Simulation summary

| Compound | Symmetry | System | Theory | Remark | Enthalpy relative to the Imma structure [meV/atom] |
|---|---|---|---|---|---|
| LaAlO3 | I4/mcm | at 2 GPa | PET-OMAD-S (machine-learned potential) | - | 0.450 |
| SnSi$_{2}$ | I4/mmm, no. 139 | at 3 GPa | r2SCAN | doubtful: it includes the strain energy of another functional's geometry | 346.4 |